Relaxed structures from a DFT study of S substituting for Ru at the coincidence interface of RuAl(110) with O-terminated α-quartz SiO2(0001)

They can include metastable forms and reference structures, such as a clean host or a free molecule. Learned potentials proposed many of the starting structures, and made any amorphous part.

A slab (Al66O72Ru65SSi30, net moment 1.7 μB), relaxed in r2SCAN with the first 38 atoms held:
234
Lattice="0 8.4365 0 -14.9137 0 0 0 0 36.77" pbc="T T F"
Si -7.204 1.386 15.148
Si -12.244 1.448 15.185
Si -4.684 5.603 15.159
Si -9.737 5.685 15.162
Si -14.626 5.866 15.25
Si -2.287 1.564 15.309
O -5.94 1.934 15.997
O -3.353 5.96 16.013
O -13.342 0.714 16.137
O -10.944 1.733 16.104
O -10.786 4.905 16.141
O -5.75 5.009 16.231
O -13.321 6.007 16.181
O -8.534 6.11 16.173
O -8.107 0.61 16.287
O -1.005 1.626 16.315
O -3.445 1.168 16.419
O -0.766 5.387 16.441
Al -2.356 5.418 17.439
Al -5.171 1.172 17.478
Al -14.395 1.254 17.497
Ru -10.044 3.383 17.598
Ru -6.549 3.363 17.613
Al -11.093 0.989 17.743
Al -8.234 5.227 17.739
Al -11.251 5.661 17.727
Ru -9.485 7.542 17.656
Ru -12.856 7.611 17.681
Ru -3.693 7.573 17.708
Al -8.305 1.555 17.815
Ru -0.801 3.388 17.809
Al -14.129 5.356 17.78
Ru -6.838 7.683 17.772
Al -2.236 1.227 17.909
Ru -3.743 3.349 17.896
Al -5.337 5.646 17.859
Ru -0.823 7.485 17.901
Ru -12.723 3.238 17.984
O -13.851 2.838 6.516
O -3.94 2.79 6.52
O -1.364 6.989 6.505
O -8.907 2.72 6.586
O -11.407 6.955 6.597
O -6.419 6.984 6.592
O -14.807 1.983 7.496
O -4.861 2.014 7.595
O -12.311 6.102 7.625
O -2.321 6.217 7.551
O -9.785 1.904 7.669
O -7.321 6.194 7.673
Si -13.894 3.189 8.094
Si -8.885 3.176 8.137
Si -3.903 3.24 8.072
Si -6.386 7.44 8.143
Si -1.37 7.437 8.057
Si -11.424 7.354 8.165
O -2.024 0.366 8.549
O -9.603 4.503 8.648
O -4.53 4.609 8.582
O -12.162 0.229 8.693
O -7.047 0.357 8.651
O -14.597 4.506 8.655
O -2.671 2.877 9.045
O -12.681 2.799 9.082
O -7.62 2.885 9.101
O -10.179 7.028 9.141
O -5.139 7.108 9.112
O -0.158 7.074 9.058
Si -2.125 1.498 9.686
Si -14.579 5.693 9.74
Si -4.608 5.717 9.746
Si -12.166 1.428 9.769
Si -7.103 1.506 9.776
Si -9.632 5.644 9.783
O -10.678 1.66 10.346
O -13.098 5.897 10.349
O -0.686 1.807 10.356
O -8.163 5.87 10.413
O -3.164 5.987 10.425
O -5.651 1.749 10.45
O -3.145 0.978 10.831
O -8.156 1.051 10.916
O -5.642 5.191 10.874
O -13.168 1.052 10.992
O -10.643 5.183 10.966
O -0.664 5.326 10.96
Si -4.582 1.187 11.531
Si -9.639 1.252 11.516
Si -7.1 5.387 11.538
Si -14.644 1.339 11.579
Si -12.116 5.461 11.561
Si -2.138 5.508 11.582
O -5.074 8.215 12.143
O -0.335 0.001 12.245
O -7.546 3.987 12.212
O -2.606 4.081 12.176
O -10.072 8.3 12.213
O -12.646 4.135 12.306
O -9.653 2.457 12.591
O -12.093 6.668 12.632
O -4.419 2.253 12.74
O -14.619 2.487 12.718
O -7.03 6.534 12.671
O -2.111 6.602 12.781
Si -8.616 3.459 13.312
Si -3.534 3.455 13.337
Si -6.039 7.633 13.307
Si -11.106 7.739 13.321
Si -13.642 3.555 13.438
Si -1.216 7.783 13.425
O -6.902 0.408 13.913
O -11.974 0.524 13.895
O -4.505 4.581 13.928
O -9.375 4.741 13.912
O -14.522 4.74 14.098
O -2.161 0.431 14.164
O -7.92 2.687 14.529
O -5.181 6.995 14.503
O -10.321 7.054 14.541
O -12.827 2.853 14.633
O -2.597 2.951 14.567
O -0.221 7.22 14.565
Ru -12.732 1.353 19.648
Ru -6.72 1.25 19.703
Ru -3.727 5.442 19.716
Ru -9.724 5.492 19.737
Ru -0.832 5.542 19.742
Ru -0.733 1.233 19.794
Ru -9.74 1.259 19.776
Ru -3.824 1.292 19.785
Al -8.244 3.376 19.762
Ru -12.698 5.441 19.759
Ru -6.781 5.497 19.778
Al -11.219 7.582 19.751
Al -5.241 7.585 19.802
Al -14.32 3.423 19.929
Al -11.103 3.402 19.912
Al -5.325 3.401 19.851
Al -2.233 3.352 19.894
Al -14.138 7.593 19.852
Al -8.257 7.599 19.857
Al -2.35 7.637 19.879
Al -8.212 1.249 21.878
Al -14.185 1.266 21.913
Al -11.237 1.277 21.89
Al -5.29 1.275 21.915
Al -2.287 1.257 21.898
Ru -12.71 3.381 21.923
Ru -9.695 3.365 21.944
Ru -6.778 3.382 21.901
Ru -3.778 3.369 21.925
Al -14.218 5.49 21.892
Al -11.204 5.478 21.899
Al -8.254 5.503 21.903
Al -5.248 5.476 21.882
Al -2.295 5.492 21.916
Ru -12.692 7.591 21.885
Ru -9.743 7.602 21.905
Ru -6.738 7.588 21.923
Ru -3.794 7.595 21.923
Ru -0.784 7.593 21.905
Ru -0.803 3.374 21.969
Ru -12.716 1.244 24.02
Ru -9.724 1.287 24.021
Ru -6.753 1.267 24.03
Ru -3.775 1.267 24.021
Ru -0.791 1.261 24.012
Al -14.176 3.374 24.022
Al -11.242 3.377 24.027
Al -5.291 3.373 24.016
Ru -12.722 5.508 24.02
Ru -9.724 5.461 24.029
Ru -6.746 5.483 24.021
Ru -3.781 5.484 24.026
Ru -0.789 5.488 24.011
Al -14.226 7.594 23.999
Al -11.203 7.593 24.002
Al -8.257 7.593 24.022
Al -5.255 7.595 24.045
Al -2.278 7.591 24.015
Al -8.212 3.376 24.052
Al -2.293 3.375 24.051
Al -11.221 5.489 26.043
Al -8.227 1.236 26.092
Al -14.227 1.277 26.092
Al -11.23 1.26 26.051
Al -5.258 1.26 26.148
Al -2.272 1.26 26.115
Ru -3.824 3.373 26.112
Ru -0.741 3.373 26.118
Al -14.236 5.47 26.094
Al -8.231 5.516 26.1
Al -5.263 5.488 26.142
Al -2.267 5.486 26.121
Ru -6.744 7.592 26.14
Ru -3.732 7.592 26.14
Ru -12.651 3.373 26.228
Ru -6.824 3.374 26.221
Ru -12.754 7.6 26.183
Ru -9.814 7.597 26.209
Ru -0.744 7.59 26.177
Ru -9.721 3.376 26.296
Al -2.292 3.375 27.997
Ru -9.755 1.195 28.132
Ru -12.676 5.404 28.121
Ru -12.696 1.367 28.164
Al -5.259 3.368 28.197
Ru -9.769 5.556 28.162
Al -8.163 7.589 28.176
Al -5.219 7.595 28.157
Al -2.211 7.581 28.248
Ru -6.775 1.274 28.29
Ru -0.776 1.28 28.277
Al -14.254 3.384 28.285
Ru -6.767 5.468 28.283
Ru -3.729 5.48 28.328
Ru -0.775 5.455 28.329
Ru -3.711 1.263 28.35
Ru -11.083 3.379 28.425
Ru -14.086 7.589 28.364
Ru -11.449 7.596 28.397
Ru -8.402 3.383 28.456
Al -14.122 0.886 30.137
Al -5.262 1.253 30.14
Al -5.257 5.484 30.139
Al -11.236 1.066 30.183
Al -8.387 1.487 30.195
Al -2.154 1.961 30.235
Al -2.21 4.789 30.228
Al -8.364 5.317 30.196
Al -14.1 5.783 30.173
Ru -9.552 7.615 30.209
Al -11.265 5.724 30.259
S -12.77 5.339 31.884

A slab (Al66O72Ru65SSi30, net moment 1 μB), relaxed in r2SCAN with the first 38 atoms held:
234
Lattice="0 8.4365 0 -14.9137 0 0 0 0 36.77" pbc="T T F"
Si -7.204 1.386 15.148
Si -12.244 1.448 15.185
Si -4.684 5.603 15.159
Si -9.737 5.685 15.162
Si -14.626 5.866 15.25
Si -2.287 1.564 15.309
O -5.94 1.934 15.997
O -3.353 5.96 16.013
O -13.342 0.714 16.137
O -10.944 1.733 16.104
O -10.786 4.905 16.141
O -5.75 5.009 16.231
O -13.321 6.007 16.181
O -8.534 6.11 16.173
O -8.107 0.61 16.287
O -1.005 1.626 16.315
O -3.445 1.168 16.419
O -0.766 5.387 16.441
Al -2.356 5.418 17.439
Al -5.171 1.172 17.478
Al -14.395 1.254 17.497
Ru -10.044 3.383 17.598
Ru -6.549 3.363 17.613
Al -11.093 0.989 17.743
Al -8.234 5.227 17.739
Al -11.251 5.661 17.727
Ru -9.485 7.542 17.656
Ru -12.856 7.611 17.681
Ru -3.693 7.573 17.708
Al -8.305 1.555 17.815
Ru -0.801 3.388 17.809
Al -14.129 5.356 17.78
Ru -6.838 7.683 17.772
Al -2.236 1.227 17.909
Ru -3.743 3.349 17.896
Al -5.337 5.646 17.859
Ru -0.823 7.485 17.901
Ru -12.723 3.238 17.984
O -13.852 2.837 6.516
O -3.94 2.789 6.52
O -1.363 6.989 6.504
O -8.907 2.72 6.585
O -11.407 6.955 6.597
O -6.419 6.984 6.591
O -14.808 1.982 7.497
O -4.861 2.013 7.595
O -12.311 6.101 7.625
O -2.32 6.217 7.551
O -9.784 1.904 7.668
O -7.321 6.193 7.672
Si -13.894 3.188 8.094
Si -8.885 3.175 8.137
Si -3.903 3.239 8.072
Si -6.386 7.439 8.142
Si -1.37 7.437 8.057
Si -11.424 7.354 8.165
O -2.025 0.365 8.55
O -9.602 4.502 8.648
O -4.529 4.608 8.582
O -12.161 0.228 8.694
O -7.047 0.356 8.651
O -14.597 4.505 8.655
O -2.67 2.876 9.044
O -12.681 2.798 9.082
O -7.62 2.884 9.1
O -10.178 7.028 9.14
O -5.139 7.107 9.112
O -0.157 7.074 9.057
Si -2.125 1.497 9.686
Si -14.579 5.692 9.739
Si -4.608 5.716 9.746
Si -12.165 1.428 9.768
Si -7.102 1.506 9.776
Si -9.631 5.644 9.783
O -10.678 1.659 10.346
O -13.098 5.896 10.348
O -5.651 1.749 10.45
O -0.685 1.806 10.356
O -8.162 5.869 10.413
O -3.164 5.987 10.424
O -3.144 0.978 10.832
O -8.156 1.052 10.916
O -5.642 5.191 10.874
O -13.167 1.052 10.992
O -10.643 5.183 10.966
O -0.664 5.326 10.96
Si -4.581 1.187 11.531
Si -9.639 1.252 11.515
Si -7.1 5.387 11.537
Si -14.644 1.339 11.578
Si -12.115 5.462 11.561
Si -2.138 5.508 11.582
O -5.073 8.215 12.143
O -0.334 0.001 12.245
O -7.546 3.987 12.212
O -2.606 4.081 12.176
O -10.071 8.3 12.213
O -12.645 4.136 12.307
O -9.653 2.457 12.591
O -12.093 6.668 12.631
O -4.42 2.253 12.74
O -14.618 2.488 12.717
O -7.029 6.535 12.671
O -2.111 6.603 12.78
Si -8.616 3.459 13.312
Si -3.534 3.455 13.337
Si -6.039 7.633 13.307
Si -11.106 7.739 13.32
Si -13.642 3.555 13.438
Si -1.216 7.783 13.425
O -6.902 0.408 13.913
O -11.974 0.524 13.894
O -4.506 4.581 13.928
O -9.375 4.741 13.912
O -14.522 4.74 14.098
O -2.161 0.431 14.164
O -7.92 2.687 14.529
O -5.181 6.995 14.503
O -10.321 7.053 14.541
O -12.828 2.853 14.633
O -2.597 2.951 14.567
O -0.221 7.22 14.566
Ru -12.735 1.355 19.646
Ru -6.717 1.245 19.696
Ru -3.721 5.442 19.714
Ru -9.726 5.492 19.735
Ru -0.83 5.543 19.748
Ru -0.732 1.232 19.799
Ru -9.743 1.259 19.775
Ru -3.821 1.291 19.783
Al -8.246 3.376 19.756
Al -5.324 3.401 19.847
Ru -12.702 5.442 19.759
Ru -6.782 5.499 19.774
Al -11.224 7.583 19.755
Al -5.236 7.582 19.803
Al -14.321 3.423 19.932
Al -11.107 3.403 19.912
Al -2.228 3.351 19.898
Al -14.138 7.593 19.858
Al -8.265 7.598 19.86
Al -2.34 7.638 19.883
Al -8.211 1.247 21.864
Al -14.184 1.268 21.922
Al -11.251 1.277 21.887
Al -5.288 1.274 21.905
Al -2.278 1.258 21.904
Ru -12.717 3.38 21.925
Ru -9.697 3.365 21.935
Ru -6.777 3.383 21.889
Ru -3.776 3.369 21.922
Al -14.216 5.489 21.901
Al -11.215 5.477 21.896
Al -8.257 5.504 21.892
Al -5.242 5.477 21.867
Al -2.286 5.492 21.924
Ru -12.697 7.592 21.905
Ru -9.757 7.602 21.912
Ru -6.738 7.587 21.916
Ru -3.785 7.596 21.922
Ru -0.773 7.594 21.926
Ru -0.798 3.374 21.978
Ru -12.722 1.242 24.038
Ru -9.726 1.287 23.992
Ru -6.755 1.263 24.012
Ru -3.776 1.269 24.012
Ru -0.781 1.255 24.032
Al -14.174 3.373 24.044
Al -11.257 3.373 24.007
Al -8.202 3.377 24.027
Al -5.299 3.372 24.002
Al -2.29 3.375 24.047
Ru -12.726 5.503 24.032
Ru -9.73 5.46 24.008
Ru -6.742 5.487 23.999
Ru -3.784 5.483 24.016
Ru -0.778 5.493 24.033
Al -11.23 7.591 24.039
Al -8.259 7.59 24.014
Al -5.246 7.596 24.033
Al -2.277 7.591 24.032
Al -14.201 7.592 24.059
Al -11.22 1.281 26.034
Al -11.229 5.47 26.037
Al -8.226 1.244 26.074
Al -14.196 1.276 26.137
Al -5.266 1.262 26.129
Al -2.285 1.259 26.101
Ru -3.845 3.375 26.092
Ru -0.76 3.376 26.134
Al -14.192 5.474 26.138
Al -8.216 5.506 26.07
Al -5.271 5.489 26.131
Al -2.286 5.491 26.102
Ru -9.735 7.591 26.132
Ru -6.73 7.594 26.115
Ru -3.743 7.593 26.146
Ru -12.642 3.374 26.23
Ru -9.705 3.376 26.178
Ru -6.83 3.374 26.222
Ru -0.744 7.593 26.199
Ru -12.689 7.595 26.368
Al -2.346 3.375 27.988
Ru -9.778 1.177 28.125
Ru -9.777 5.572 28.123
Al -8.156 7.593 28.135
Ru -12.664 1.299 28.227
Al -14.275 3.375 28.239
Al -5.259 3.374 28.202
Ru -12.664 5.452 28.228
Al -5.268 7.594 28.158
Al -2.264 7.592 28.248
Ru -6.794 1.297 28.286
Ru -3.757 1.261 28.325
Ru -0.852 1.28 28.28
Ru -6.794 5.452 28.287
Ru -3.758 5.488 28.325
Ru -0.853 5.468 28.283
Ru -11.02 3.376 28.395
Ru -8.483 3.374 28.375
Ru -14.327 7.593 28.549
S -11.989 7.594 28.561
Ru -10.09 7.593 29.955
Al -5.293 1.23 30.143
Al -5.293 5.521 30.143
Al -8.331 0.904 30.165
Al -14.218 1.263 30.19
Al -2.276 1.984 30.232
Al -2.281 4.765 30.232
Al -14.218 5.486 30.192
Al -8.331 5.847 30.165
Al -11.128 1.569 30.327
Ru -12.824 3.376 30.31
Al -11.128 5.183 30.327
